DFT results

We ran TASK on the oxygen vacancy (V_O) close to the interface of gallium-terminated GaAs(001) with HfO2 (0.4 Å into the amorphous HfO2 from interface 2, the lower cation-terminated (001) face of GaAs against HfO2, at a site bonded to 2 Ga + 1 Hf) (remark: one site in one model; shallow levels aren't counted) and found that its stable charge state q for E_F anywhere in the GaAs band gap is 0.00 e.